We ran RPBE on Sn at the Σ11 (113)[1-10] symmetric tilt grain boundary in fcc Rh (1.19 solute atoms per nm²) (remark: the same calculation in r2SCAN missed its lab check) and found that its segregation energy from its most stable site in bulk Rh (negative if bound) (most stable site) is -0.27 eV.